First-principles data

r2SCAN with HSE06 band edges predicts that MgCu2 on top of InAlAs2 (001) (remark: this method failed its lab check) has an electron barrier of 0.29 eV and a hole barrier of 1.07 eV.
r2SCAN with HSE06 band edges predicts that NiAs on BeTe(110) (remark: this method failed a lab check: a barrier's change between two contacts on one III–V crystal; this method failed a lab check: a barrier's change between two nitrides or other such compounds on Si or Ge) has an electron barrier of 1.58 eV and a hole barrier of 0.82 eV.